Simulation summary

Zr3TaC (space group Pm-3m), on the lattice of Ti3TaC by HISS (remark: without LO-TO splitting) → highest phonon wavenumber at q = 0 (without LO–TO splitting) 724 cm-1